Simulation summary

methylated amorphous SiO2 (a model of SiOCH), with 2.8 Si-CH3 and 1.4 OH per nm², carrying the product of C-H* + RuO4 → C-(RuO4·H)*, reaction RuO2(OH)(μ-O)* + H2 → RuHO(OH)2(μ-O)*, 1.45 nm² cell, gas at 10 Pa
functional: transition-state theory on optB88-vdW//r²SCAN+rVV10
remark: not checked against measurements; one patch of a glass that a learned potential made; the product can fall back, so it assumes a further step that takes 1 s; the slab may have a lower form
log10 of the net rate per site in s⁻¹, ignoring competing reactions (150 °C): -11.5
log10 of the net rate per site in s⁻¹, ignoring competing reactions (250 °C): -8.8
log10 of the net rate per site in s⁻¹, ignoring competing reactions (350 °C): -7.2
log10 of the net rate per site in s⁻¹, ignoring competing reactions (450 °C): -7.4

bare Ru(0001) slab, reaction [C2F3O2]* + Ru(EtCp)2 → EtCp* + [C2F3O2]Ru(EtCp)* (Ru(EtCp)2 = bis(ethylcyclopentadienyl)ruthenium) at a full inhibitor layer of CF3COOH (bound by CF3COOH → C2O2F3* + ½ H2; 6.3 per nm²), 1.57 nm² cell, gas at 10 Pa
functional: transition-state theory on rev-vdW-DF2//r²SCAN+rVV10
remark: not checked against measurements; a structure isn't fully relaxed; a surface atom is drawn up, over an unknown barrier; from a constrained structure, not a true saddle; its electronic state is in doubt; the final products' energy is unknown; with estimated vibrations
log10 of the net rate per site in s⁻¹, ignoring competing reactions (150 °C): -109.9
log10 of the net rate per site in s⁻¹, ignoring competing reactions (250 °C): -89.2
log10 of the net rate per site in s⁻¹, ignoring competing reactions (350 °C): -75.1

bare W(110) slab, reaction MeSO3H → CH3O3S* + H* (by C-H scission; MeSO3H = methanesulfonic acid), 1.13 nm² cell, gas at 10 Pa
functional: transition-state theory on rev-vdW-DF2//r²SCAN+rVV10
remark: this method missed its lab check on sticking probabilities; a lower path may exist; a lower, reacted state exists; assumes that the H is carried off; with estimated vibrations
log10 of the net rate per site in s⁻¹, ignoring competing reactions (150 °C): 4.2
log10 of the net rate per site in s⁻¹, ignoring competing reactions (250 °C): 3.4
log10 of the net rate per site in s⁻¹, ignoring competing reactions (350 °C): 2.8
log10 of the net rate per site in s⁻¹, ignoring competing reactions (450 °C): 2.3

amorphous Al2O3 with 7.2 OH per nm², reaction OH* + APTES → C9H22NO3Si* + H2O (APTES = (3-aminopropyl)triethoxysilane), 1.11 nm² cell, gas at 10 Pa
functional: transition-state theory on ωB97M-V//r²SCAN+rVV10
remark: r2SCAN+rVV10 missed its lab check on sticking probabilities; a lower path may exist; crowded by its periodic images; one patch of a glass that a learned potential made; the slab has a lower form; with estimated vibrations
log10 of the net rate per site in s⁻¹, ignoring competing reactions (150 °C): -7.7
log10 of the net rate per site in s⁻¹, ignoring competing reactions (250 °C): -4.0
log10 of the net rate per site in s⁻¹, ignoring competing reactions (350 °C): -1.5
log10 of the net rate per site in s⁻¹, ignoring competing reactions (450 °C): -1.0

beta-Si3N4 (0001) with 6.0 OH and 6.0 NH groups per nm², reaction O-H* + HfCl4 → O-HfCl3* + HCl at a full inhibitor layer of (dimethylamino)trimethylsilane (bound by SiMe3(NMe2) + H* → SiC3H9* + C2H7N; 2.0 per nm²), 1.50 nm² cell, gas at 10 Pa
functional: transition-state theory on HSE06-D3(BJ)//r²SCAN+rVV10
remark: not checked against measurements; from a constrained structure, not a true saddle; the slab has a lower form; with estimated vibrations
log10 of the net rate per site in s⁻¹, ignoring competing reactions (150 °C): -10.7
log10 of the net rate per site in s⁻¹, ignoring competing reactions (250 °C): -8.9
log10 of the net rate per site in s⁻¹, ignoring competing reactions (350 °C): -7.6

a-HfO2 with a surface OH coverage of 6.7 per nm², reaction C4H10O3P* + H* → C4H10 + HO3P* at a full inhibitor layer of butylphosphonic acid (bound by BuPO3H2 + OH* → PC4H10O3* + H2O; 3.3 per nm²), 1.19 nm² cell
functional: transition-state theory on optB88-vdW//r²SCAN+rVV10
remark: r2SCAN+rVV10 missed its lab check on layers' densities and losses; one patch of a glass that a learned potential made; other bonds change too; the loss may only thin the layer; with estimated vibrations
log10 of the net rate per site in s⁻¹, ignoring competing reactions (150 °C): -25.0
log10 of the net rate per site in s⁻¹, ignoring competing reactions (250 °C): -17.6
log10 of the net rate per site in s⁻¹, ignoring competing reactions (350 °C): -12.6
log10 of the net rate per site in s⁻¹, ignoring competing reactions (450 °C): -8.9

4H-SiC(0001) with each outermost Si atom capped by a single OH, reaction OH* + BuSH → SBu* + H2O (BuSH = butanethiol), 0.98 nm² cell, gas at 10 Pa
functional: transition-state theory on ωB97M-V//r²SCAN+rVV10
remark: r2SCAN+rVV10 missed its lab check on sticking probabilities; a higher saddle may lie on the way; on the hexagonally stacked one of this polytype's two terraces
log10 of the net rate per site in s⁻¹, ignoring competing reactions (150 °C): -38.4
log10 of the net rate per site in s⁻¹, ignoring competing reactions (250 °C): -31.5
log10 of the net rate per site in s⁻¹, ignoring competing reactions (350 °C): -26.9
log10 of the net rate per site in s⁻¹, ignoring competing reactions (450 °C): -23.5

Cu2O(100) with bridging OH at an areal density of 5.6/nm², standing in for copper's native oxide, reaction Ru(tmm)(CO)3 → Ru(tmm)(CO)2* + CO (Ru(tmm)(CO)3 = tricarbonyl(trimethylenemethane)ruthenium), 1.43 nm² cell, gas at 10 Pa
functional: transition-state theory on r²SCAN+rVV10
remark: this method missed its lab check on sticking probabilities; the saddle may be that of another motion
log10 of the net rate per site in s⁻¹, ignoring competing reactions (150 °C): -7.5
log10 of the net rate per site in s⁻¹, ignoring competing reactions (250 °C): -6.3
log10 of the net rate per site in s⁻¹, ignoring competing reactions (350 °C): -5.5
log10 of the net rate per site in s⁻¹, ignoring competing reactions (450 °C): -4.9

bare Mo(110) slab, reaction MoCl5 → MoCl4* + Cl* at a full inhibitor layer of tris(dimethylamino)(methyl)silane (bound by SiMe(NMe2)3 → SiC5H15N2* + C2H6N*; 1.3 per nm²), 1.54 nm² cell, gas at 10 Pa
functional: transition-state theory on r²SCAN+rVV10
remark: not checked against measurements; an upper limit; the adsorbed precursor is ionized, so this holds only at about one per cell; the inhibitors move aside, over an unknown barrier; with estimated vibrations
log10 of the net rate per site in s⁻¹, ignoring competing reactions (250 °C): 4.1
log10 of the net rate per site in s⁻¹, ignoring competing reactions (400 °C): 4.1
log10 of the net rate per site in s⁻¹, ignoring competing reactions (550 °C): 3.6

bare Cu(111), reaction HfCp(NMe2)3 → Hf(C5H5)(NMe2)2* + NMe2* (HfCp(NMe2)3 = (cyclopentadienyl)tris(dimethylamido)hafnium) at a full inhibitor layer of methanesulfonic acid (bound by MeSO3H → CH3SO3* + ½ H2; 5.4 per nm²), 1.48 nm² cell, gas at 10 Pa
functional: transition-state theory on optB88-vdW//r²SCAN+rVV10
remark: not checked against measurements; a lower path may exist; a surface atom is drawn up, over an unknown barrier; an inhibitor lifts off the surface, over an unknown barrier; an unconfirmed saddle; includes a rearrangement of the surface; the inhibitors move aside, over an unknown barrier; the product can fall back, so it assumes a further step that takes 1 s; the reference layer relaxed to a lower form; with estimated vibrations
log10 of the net rate per site in s⁻¹, ignoring competing reactions (150 °C): -16.4
log10 of the net rate per site in s⁻¹, ignoring competing reactions (250 °C): -16.5
log10 of the net rate per site in s⁻¹, ignoring competing reactions (350 °C): -16.6

bare TiN(100), reaction [C6H3N3]H* + RuO4 → [C6H3N3]ORuO2(OH)* at a full inhibitor layer of benzotriazole (bound by benzotriazole → C6H4N3* + ½ H2; 5.0 per nm²), less one molecule per cell,, 1.78 nm² cell, gas at 10 Pa
functional: transition-state theory on optB88-vdW//r²SCAN+rVV10
remark: not checked against measurements; the adsorbed precursor is ionized, so this holds only at about one per cell; with estimated vibrations
log10 of the net rate per site in s⁻¹, ignoring competing reactions (150 °C): -3.8
log10 of the net rate per site in s⁻¹, ignoring competing reactions (250 °C): -3.0
log10 of the net rate per site in s⁻¹, ignoring competing reactions (350 °C): -2.7

bare tetragonal W2N(001), of the β-Mo2N type, reaction RuO4 → RuO3* + O*, 1.46 nm² cell, gas at 10 Pa
functional: transition-state theory on rev-vdW-DF2//r²SCAN+rVV10
remark: this method missed its lab check on sticking probabilities; a higher saddle may lie on the way; a structure isn't fully relaxed; its electronic state is in doubt; other bonds change too; the product can fall back, so it assumes a further step that takes 1 s; the product is barely a minimum; the saddle may be that of another motion; the slab has a lower form
log10 of the net rate per site in s⁻¹, ignoring competing reactions (150 °C): -10.8
log10 of the net rate per site in s⁻¹, ignoring competing reactions (250 °C): -8.6
log10 of the net rate per site in s⁻¹, ignoring competing reactions (350 °C): -7.0
log10 of the net rate per site in s⁻¹, ignoring competing reactions (450 °C): -5.9